DFT results

| Crystal | System | Theory | Remark | Result |
|---|---|---|---|---|
| reaction Ti(N(CH3)2)2(NH3)* → Ti(N(CH3)2)2(NH2)* + H* on N/Ti-terminated TiN(100) | - | RPBE//rev-vdW-DF2 | this method puts whole depositions too far uphill | reaction energy with each species adsorbed separately -0.21 eV |
| hydroxylated (0001) face of hexagonal La2O3 at an areal OH density of 10.0 nm⁻² | reaction HfCl4 → HfCl3* + Cl*, surface cell area 1.20 nm² | ωB97M-V//r2SCAN+rVV10 | not checked against measurements; other bonds change too; the slab has a lower form; the surface has many forms, and lower ones may exist | energy change of reaction from isolated reactants to adsorbed products -4.25 eV |
| the reaction BC* → B* + C* on Al-terminated Al3Ti(110) | - | RPBE//rev-vdW-DF2 | not checked against measurements; the surface itself rearranges | reaction energy with each species adsorbed separately 1.75 eV |
| reaction Ta((CH3)3CN)(NH3)* → Ta((CH3)3CN)* + NH3* on N-terminated ε-TaN(10-11) | - | RPBE//rev-vdW-DF2 | this method puts whole depositions too far uphill | reaction energy with each species adsorbed separately -0.24 eV |
| dissociation of adsorbed AlH2(N(CH3)3) into adsorbed AlH(N(CH3)3) and an adsorbed H atom on the (111) surface of Rh | - | RPBE//rev-vdW-DF2 | this method puts whole depositions too far uphill | reaction energy with each species adsorbed separately -0.08 eV |
| SiClOCH(CH3)2(a) → CH3CH(CH3)O(a) + SiCl(a) on the Si-terminated (111) surface of TiSi2 with the C54 structure | - | r2SCAN+rVV10//rev-vdW-DF2 | not checked against measurements | reaction energy with each species adsorbed separately 0.28 eV |
| the reaction CH3O* → CH3* + O* on Si-terminated NbSi2(10-12) | - | r2SCAN+rVV10//rev-vdW-DF2 | not checked against measurements; the surface itself rearranges | reaction energy with each species adsorbed separately -1.35 eV |
| a-Si3N4 surface bearing 4.3 NH2 groups and 4.3 NH groups per nm² | reaction [C2H3O2]* + Ru(dmbd)(CO)3 → [C2H3O2]Ru(dmbd)(CO)2* + CO (Ru(dmbd)(CO)3 = tricarbonyl(2,3-dimethylbutadiene)ruthenium) at a full inhibitor layer of acetic acid (bound by AcOH + NH2* → C2H3O2* + NH3; 4.3 per nm²), surface cell area 1.16 nm² | HSE06-D3(BJ)//r2SCAN+rVV10 | not checked against measurements; a spectator ligand has slipped on or left its metal; its edge-sharing tetrahedra may be unusually reactive; one patch of a glass that a learned potential made; the slab has a lower form | overall reaction energy, separated reactants to separated products 1.31 eV |
| cyclo[C(CHC)CCCHCHCH]* → cyclo[C(CC)CCCHCHCH]* + H* on Mo(321) | - | r2SCAN+rVV10//rev-vdW-DF2 | not checked against measurements | reaction energy with each species adsorbed separately -0.28 eV |
| clean (110) facet of W | reaction CoCp(CO)2 → Co(C5H5)(CO)* + CO* (CoCp(CO)2 = dicarbonyl(cyclopentadienyl)cobalt), surface cell area 1.13 nm² | optB88-vdW//r2SCAN+rVV10 | not checked against measurements | ΔE_r for forming the adsorbed products from the non-interacting reactants, with the surface annealed -4.57 eV |
| Co(0001) with a terrace Br density of 1.2 per nm² | etch step *CoBr + *Br → CoBr2(g) (the Co is an adatom, and takes Br from the terrace), 0.84 nm² supercell | rev-vdW-DF2//r2SCAN+rVV10 | not checked against measurements; the open-shell product is less sure | net reaction energy after product desorption 3.39 eV; reaction energy of the product desorption step 3.34 eV |
| the reaction cyclo[CH2CH2CH2CH2CH2CH2CH2CH]* → cyclo[CH2CH2CH2CH2CH2CH2CHCH]* + H* on Ru(0001) | - | rev-vdW-DF2 | not checked against measurements | reaction energy with each species adsorbed separately -0.73 eV |
| Nb(110) with 0.8 F per nm² on its terrace | etch step *NbF4 + *F → NbF5(g) (the Nb is an adatom, and takes F from the terrace), 1.23 nm² cell | RPBE//r2SCAN+rVV10 | not checked against measurements; its electronic state is in doubt | reaction energy, final state the adsorbed product in its most stable form found 0.80 eV |
| a-HfO2 (6.7 OH/nm²) | reaction O-H* + Hf(NMe2)4 → O-Hf(NMe2)3* + HNMe2 (Hf(NMe2)4 = tetrakis(dimethylamido)hafnium) at a full inhibitor layer of ethanol (bound by EtOH + OH* → C2H5O* + H2O; 5.9 per nm²), less one molecule per cell,, surface cell area 1.19 nm² | optB88-vdW//r2SCAN+rVV10 | not checked against measurements; one patch of a glass that a learned potential made | energy change of reaction from isolated reactants to adsorbed products -0.43 eV |
| CH3OH(ads) → CH2OH(ads) + H(ads) on NiSi(111) with mixed Ni/Si termination | - | optB88-vdW//rev-vdW-DF2 | not checked against measurements | reaction energy with each species adsorbed separately -0.43 eV |
| H-capped silicon (100)-(2×1) surface, one H on each atom of the dimers | reaction Si-H* + SiH4 → Si-SiH3* + H2, surface cell area 1.18 nm² | optB88-vdW//r2SCAN+rVV10 | not checked against measurements | energy change of reaction from isolated reactants to adsorbed products -0.27 eV; overall reaction energy, separated reactants to separated products -0.22 eV; byproduct desorption energy, E_des 0.05 eV |
| H-elimination step cyclo[C(CH2CH3)CH2CH2CH2CH]* → cyclo[C(CH2CH3)CH2CH2CHCH]* + H* on an IrAl(110) slab with Al/Ir termination | - | optB88-vdW//rev-vdW-DF2 | not checked against measurements | reaction energy with each species adsorbed separately -0.14 eV |
| Si0.75Ge0.25(001)-(2×1) with H background coverage around the reaction site, fully strained to Si (−1.0%) | reaction Ge2H6(g) → GeH3* + GeH3* (dissociative adsorption; GeH3 goes to the Ge atom and GeH3 to the Si atom) at the two atoms of one dimer (bare Si and bare Ge), 2.36 nm² supercell | RPBE//r2SCAN+rVV10 | not checked against measurements; one random arrangement of the alloy; other bonds change too; the product isn't quite the equation's | reaction energy from separated reactants to product -0.23 eV |
| CH3CHC_ad → CH2CHC_ad + H_ad on PtSi (011) (Si-terminated, axes b < a < c) | - | r2SCAN+rVV10//rev-vdW-DF2 | not checked against measurements; the surface itself rearranges | reaction energy with each species adsorbed separately -0.59 eV |
| reaction Cu(C2H5)* + H* → Cu* + C2H6* on Al-terminated θ-CuAl2(001) | - | optB88-vdW//rev-vdW-DF2 | this method puts whole depositions too far uphill; the surface itself rearranges | reaction energy with each species adsorbed separately -0.40 eV |
| reaction TiCpCl3* → TiCl3* + (Cp)* on Al-terminated γ-TiAl(110) | - | r2SCAN+rVV10//rev-vdW-DF2 | this method puts whole depositions too far uphill; the energy of spin polarization is rev-vdW-DF2's; the slab's lower magnetic state isn't used | reaction energy with each species adsorbed separately -0.34 eV |
| reaction TaCp(CO)* → Ta(Cp)* + CO* on Al-terminated Al3Ta(110) | - | r2SCAN+rVV10//rev-vdW-DF2 | this method puts whole depositions too far uphill | reaction energy with each species adsorbed separately 1.24 eV |
| the reaction CH3CH* → CH2CH* + H* on Si-terminated ZrSi2(021) (axes c < a < b) | - | optB88-vdW//rev-vdW-DF2 | not checked against measurements | reaction energy with each species adsorbed separately -0.36 eV |
| amorphous hydrogenated silicon carbide (a-SiC:H) containing 42 at.% hydrogen (Si40C44H60 model) | reaction Si-CH3 + H2 → Si-H + CH4 of one molecule with one Si-CH3 bond, at one typical 1.88 Å bond of the attacked SiC4 unit, leaving-group C attached to 3 H and 1 Si, its other bonds at 106°, 108° and 120° to this one | PBE0-D3(BJ) on r2SCAN+rVV10 geometries | the same calculation in r2SCAN+rVV10 missed its lab check on reaction energies; the glass is a bond-switching model | final-state energy relative to the free reactant molecule and pristine glass (by-product in the gas phase, negative if exoergic) -0.27 eV |
| a-SiO2 (4.1 OH/nm²) | reaction O-H* + HfCpCl3 → O-HfCl3* + CpH (HfCpCl3 = trichloro(cyclopentadienyl)hafnium) at a full inhibitor layer of bis(dimethylamino)dimethylsilane (bound by SiMe2(NMe2)2 + H* → SiC4H12N* + C2H7N; 2.1 per nm²), surface cell area 1.45 nm² | r2SCAN+rVV10 | not checked against measurements; one patch of a glass that a learned potential made; the separated products may be too high; the slab has a lower form | overall reaction energy, separated reactants to separated products 0.56 eV |
| the reaction CH3Cl* → CH3* + Cl* on Co/Si-terminated CoSi2(110) | - | RPBE//rev-vdW-DF2 | not checked against measurements | reaction energy with each species adsorbed separately -1.06 eV |
| reaction Hf(Cp)* + H* → Hf* + CpH* on Si-terminated HfSi(210) (axes b < c < a) | - | r2SCAN+rVV10//rev-vdW-DF2 | this method puts whole depositions too far uphill | reaction energy with each species adsorbed separately 2.48 eV |
| reaction Ni(iPr-dad)* → Ni(CH3CH(CH2)NCHCHNCH(CH3)CH3)* + H* on Ni-terminated δ-Ni2Si(100) (axes b < a < c) | iPr-dad: 1,4-diisopropyl-1,4-diazabutadiene | r2SCAN+rVV10//rev-vdW-DF2 | this method puts whole depositions too far uphill | reaction energy with each species adsorbed separately 0.57 eV |
| bond-scission step SiH3N(C(CH3)(NCH(CH3)2))(CH(CH3)2)(ad) → H(ad) + SiH2N(C(CH3)(NCH(CH3)2))(CH(CH3)2)(ad) on the Si-terminated (111) facet of NiSi2 | - | rev-vdW-DF2 | not checked against measurements | reaction energy with each species adsorbed separately -1.10 eV |
| carbon-depositing step CCHCHCHCC* → CCHCHCHC* + C* on the (211) face of iridium | - | RPBE//rev-vdW-DF2 | not checked against measurements | reaction energy with each species adsorbed separately -0.15 eV |
| cleavage of hydrogen from surface-bound AlH2, with AlH and H both staying adsorbed, on RuAl(100) terminated by aluminum | - | optB88-vdW//rev-vdW-DF2 | this method puts whole depositions too far uphill | reaction energy with each species adsorbed separately 0.47 eV |
| Cl/Si(001)-(2×1) with ε∥ = −3.0% | reaction C (second layer) + Si (top layer) → C (top layer) + Si (second layer) (direct exchange between the top two layers; the two bonded atoms swap places directly, with no adatom or vacancy to help), 2.22 nm² supercell | RPBE//r2SCAN+rVV10 | not checked against measurements | energy change of the reaction 1.38 eV |